First-principles data

| Formula | Space group | Case | Functional | Remark | Result |
|---|---|---|---|---|---|
| model 3 of an O vacancy near the interface of SiO2 on polar 4H-SiC faces | - | 5.3 Å into a-SiO2 from interface 1 (a-SiO2 on Si-face (0001) 4H-SiC), 2 Si neighbors | r2SCAN | one site in one model; not converged with the cell's size; the same calculation in HSE06 missed its lab check | Fermi level above the 4H-SiC VBM at which charge states +2 and 0 have equal formation energy 0.58 eV |
| α-alumina | No. 167 | complex of Ca at the Al position and C at the O position (CaAl–CO), q = -1, S = 1, approximate C1 symmetry | PBEsol on HSE06 geometries | such values missed their lab check; not corrected for spin contamination; values under 150 MHz may be the supercell's | ZFS parameter D (spin-spin only) 19552 MHz; magnitude of the zero-field splitting parameter E (spin-spin contribution only) 91 MHz |
| amorphous 2:3:1 indium-gallium-zinc oxide | - | O atom (bonded to 1 In, 1 Ga and 2 Zn; 3.07 Å from the defect) at an O vacancy (charge 0; the missing O was bonded to 2 Ga and 1 Zn; nearest metals Ga at 1.6 Å, Ga at 1.7 Å, Zn at 2.7 Å, Ga at 3.4 Å and Zn at 3.5 Å) | r2SCAN | such values missed their lab check; a learned potential made the glass | ¹⁷O QCC (C_Q) 1.80 MHz; asymmetry parameter of the nuclear quadrupole interaction 0.59 |
| gas-phase exchange SiH2I2 + Si(CH3)3(N(CH3)2) = SiH2IN(CH3)2 + SiI(CH3)3 | - | - | transition-state theory with Eckart tunneling on r2SCAN-D4//ωB97X-D3(BJ) | not checked against measurements | log10 k at 100 °C (high-pressure limit, k in cm³ molecule⁻¹ s⁻¹) -31.0; log10 k at 200 °C (high-pressure limit, k in cm³ molecule⁻¹ s⁻¹) -28.1; log10 k at 300 °C (high-pressure limit, k in cm³ molecule⁻¹ s⁻¹) -26.1; log10 k at 400 °C (high-pressure limit, k in cm³ molecule⁻¹ s⁻¹) -24.7 |
| α-germanium telluride | - | Pt at an interstitial site (Pt_i), Δμi = 0 for all elements, relative to the elemental phases | HSE06 | a lower state may be missing; a hybrid suits this metal reservoir poorly; not checked against measurements | midgap formation energy 0.35 eV; formation energy in the 0 charge state with the Fermi level at the valence band maximum 0.35 eV |
| amorphous Ga-Zn oxide (Ga:Zn = 1:1) | - | O atom (bonded to 1 Ga and 2 Zn; to 1 Ga and 3 Zn without the defect; 2.58 Å from the defect) at an O vacancy (charge 0; the missing O was bonded to 4 Zn; nearest metals Zn at 1.8 Å, Zn at 1.8 Å, Zn at 1.9 Å, Zn at 3.0 Å and Ga at 3.3 Å) | HSE06 on r2SCAN geometries | such values missed their lab check; a learned potential made the glass | ¹⁷O QCC (C_Q) 4.89 MHz |
| free-standing (011) slab of polar orthorhombic (Pca21) Hf0.5Zr0.5O2 with 8 cation layers | - | polarization along the c axis, alternating Hf/Zr layers, bare surfaces | r2SCAN+rVV10 | not checked against measurements; it may have no barrier to the lower form; only metastable | effective CN in cation plane 7, counted from the surface toward which the polarization points 6.0; effective CN in cation plane 8, counted from the surface toward which the polarization points 5.3 |
| excess sulfur atom in a-TiSi | - | in one cell, at the highest saddle of the easiest endless path, with nearby atoms Ti 2.26, Si 2.29, Ti 2.33, Ti 2.39, Ti 2.51, Ti 2.83 Å away, without zero-point energy | r2SCAN | not checked against measurements; a site's energy may be too low, if the glass itself settled; a most stable site has a host atom moved to another place, and a lower one may have been missed; for H in metallic glasses such barriers are mostly above the measured ones; a learned potential made the glass | diffusivity activation energy (Ea) 2.94 eV |
| ZnO(10-10) (wurtzite, clean surface) | - | Cl atom (in Cl3Si; bonded to Si, and to Zn of the surface; Cl-Si 2.17 Å, Cl-surface Zn 2.42 Å) of the adsorbed product of the step Si2Cl6 → SiCl3* + SiCl3* (SiCl3 = trichlorosilyl), surface concentration Γ = 0.75 nm⁻² | HSE06 ΔSCF on r2SCAN+rVV10 geometries | not checked against measurements; the product may have lower forms | Cl 2p3/2 binding energy minus that of Cl bonded to Si in gaseous Si2Cl6 -1.63 eV |
| atomic Al adsorbed on Al/Rh-terminated RhAl(110) precovered with 5.9 Al(CH3) per nm² | - | supercell area of 1.01 nm² | RPBE//rev-vdW-DF2 | the same calculation in rev-vdW-DF2 missed its lab check on clean surfaces | formation energy relative to Al(s) 0.72 eV; ΔE_ads relative to the clean surface (positive = weaker adsorption) 1.09 eV |
| osmium monosilicide (OsSi) | No. 221 | free-standing 0.42 nm thick (111) film, 5 atomic layers thick, Si-terminated top and bottom, current in the [1-21] direction at 300 K | PBEsol + non-self-consistent spin-orbit coupling on rescaled r2SCAN geometries | not checked against measurements | ballistic conductance per unit width at E − EF = -0.2 eV 3.18 G₀/nm; ballistic conductance per unit width at E − EF = -0.1 eV 3.90 G₀/nm; ballistic conductance per unit width at E − EF = +0.1 eV 4.08 G₀/nm; ballistic conductance per unit width at E − EF = +0.2 eV 3.50 G₀/nm |
| Al4Sb3As | No. 215 | Er at the Al position (ErAl), chemically ordered alloy, growth conditions giving the lowest formation energy, Δμ(Er) = -2.35 eV, Δμ(Al) = 0 eV with respect to elemental Er and Al | r2SCAN+rVV10 with HSE06 band edges | the guest's 4f shell is frozen; not checked against measurements | formation energy in the 0 charge state with the Fermi level at the valence band maximum 2.04 eV; midgap formation energy 2.04 eV |
| Mo vacancy near the amorphous HfO2/monolayer MoS2 interface | - | 3.0 Å into the monolayer MoS2 from interface 1, at a site bonded to 6 S, Fermi level at the VBM of monolayer MoS2, against bcc Mo | HSE06+D3(BJ) | one site in one model; includes a wider rearrangement of the stack; the carrier is trapped on other atoms nearby; not converged with the cell's size; a hybrid's energy for a metal is a doubtful reference; not checked against measurements | defect formation energy in charge state +3 4.25 eV; defect formation energy in charge state +1 5.88 eV; defect formation energy in charge state 0 7.25 eV |
| gallium phosphide (GaP) | - | interstitial Au (Au_i) diffusion, path: the lowest for long-range travel, charge +1 | PBEsol | a rival form or path lies close; not checked against measurements | lowest principal value of the migration dipole tensor, P_saddle − ⟨P_ground⟩ with the ground state averaged over its orientations (positive when it dilates the lattice) -5.1 eV; middle eigenvalue of ΔP = P_saddle − ⟨P_ground state⟩, with ⟨ ⟩ the average over orientations (positive for lattice expansion) -2.1 eV; largest principal value of the saddle-point elastic dipole tensor relative to the orientationally averaged ground-state dipole tensor (positive for lattice expansion) 5.4 eV |
| Ge | Fd-3m | ordered alloy with Zn on 1 of 16 Ge sites, neutral Ge15Zn cell of symmetry F-43m, in tension along [111], other stresses relaxed | r2SCAN | - | transverse strain ε_[1-10] under an applied tensile strain of 1% -0.2 %; transverse strain ε_[1-10] under an applied tensile strain of 2.5% -0.6 %; transverse strain ε_[1-10] under an applied tensile strain of 5% -1.1 %; transverse strain ε_[1-10] under an applied tensile strain of 7.5% -1.5 %; transverse strain ε_[1-10] under an applied tensile strain of 10% -1.8 %; transverse strain ε_[1-10] under an applied tensile strain of 12.5% -2.1 % |
| zinc telluride (ZnTe) | - | Sb at the Zn position (SbZn), charge state +1 | r2SCAN | - | d_Sb–Te (4 nearest Te) 2.96 Å; force constant k of the Sb–Te stretch (4 nearest Te atoms) 3.6 eV/Å² |
| gas-phase dissociative ionization e⁻ + WCl5(OSiMe3) → WCl5⁺ + OSiMe3 + 2 e⁻ | - | - | r2SCAN-D4//ωB97X-D3(BJ) | not checked against measurements | thermochemical threshold at 0 K 12.01 eV |
| amorphous AlOF | - | ligand transfer F* + SOCl2 → Cl* + SOFCl, which hands Cl to a top Al atom (originally bonded to 4 F and 2 O), 1.39 nm² supercell | rev-vdW-DF2//r2SCAN+rVV10 | r2SCAN+rVV10 missed its lab check on barriers; a higher saddle may lie on the way; a lower path may exist; one site of one small amorphous model; the barrier may be largely the molecule's release from another site; the starting site has a lower form | intrinsic activation energy (relative to the adsorbed reactant) 1.26 eV; ETS − E_separated reactants 0.53 eV; barrier for the reverse step, starting from an intermediate 0.03 eV |
| molybdenum phosphide (MoP) | No. 187 | interstitial Rh (Rh_i) diffusion | optB86b-vdW on r2SCAN geometries | not checked against measurements | migration energy along [001] 1.79 eV; 3D migration barrier 2.26 eV; formation energy of the highest transition state for Rh migration, referenced to bulk Rh 6.35 eV |
| ligand redistribution TaH3I2(g) + BH3(g) → TaH4I(g) + BH2I(g) | - | - | PBE0-D3(BJ)//ωB97X-D3(BJ) | not checked against measurements | enthalpy change from reactants to products at 298 K 116.7 kJ mol⁻¹ |
| gaseous Hf(vinyl)(NMe2)3 | - | name: tris(dimethylamido)(vinyl)hafnium | B2GP-PLYP-D3(BJ)//ωB97X-D3(BJ) | not checked against measurements | first vertical ionization energy 7.89 eV; adiabatic ionisation energy 7.12 eV |
| β-Si3N4(0001) surface with 6.0 NH2 and 6.0 NH groups per nm² | - | etch step (*N)SiF3 + HCl(g) + H2O(g) → *NH + H2O(g) + SiClF3(g) (HCl breaking the last Si-N back bond, with H2O as the proton's relay; once the site has reacted with 2 HF; the site also has a dative bond), 1.50 nm² supercell | r2SCAN+rVV10 | not checked against measurements; other bonds change too; the reference surface relaxed to a lower form | reaction energy at infinite separation of both reactants and products -0.01 eV |
| the reaction Rh(acac)(cod)* → Rh(acac)* + cod* on Rh(211) precovered with 7.9 O per nm² | - | 1.78 nm² cell, acac: acetylacetonate, cod: 1,5-cyclooctadiene | RPBE//rev-vdW-DF2 | the surface itself rearranges; any barrier to entering the layer is left out; DFT didn't follow the whole path | apparent activation barrier, referenced to the gas-phase reactant 1.89 eV |
| BAs:O (F-43m, [O] = 1.1×10²¹ cm⁻³, 3.12% of the As sublattice) | - | ordered neutral dopants, lattice constants fixed at pristine r2SCAN values, dopant site symmetry mm2, SOC neglected | LAK on r2SCAN geometries | not checked against measurements; another form is close in energy, and other methods may prefer it | shift on doping of the fourth-lowest level into which the valence band edge splits (majority spin) 0.855 eV; spectral weight of the fourth-lowest level into which the valence band edge splits (majority spin) 11 % |